First-principles data

With DFT (r2SCAN), we obtain for Mg3Pd2Ag3 in No. 189 a shear modulus G of 29.7 GPa, a Young's modulus of 80.0 GPa, a Poisson ratio of 0.34, a crystal density of 7.37 g/cm³, a bulk modulus −V(∂P/∂V) of 84.0 GPa and a universal elastic anisotropy index of 0.13.
With DFT (r2SCAN), we obtain for YPd4Zn8 in No. 139 an imaginary part of the interband dielectric function at 0.5 eV of 89, an imaginary part of the interband dielectric function at 0.75 eV of 52, an imaginary part of the interband dielectric function at 1 eV of 39, an imaginary part of the interband dielectric function at 1.25 eV of 21, an imaginary part of the interband dielectric function at 1.5 eV of 14 and an imaginary part of the interband dielectric function at 2 eV of 8.8.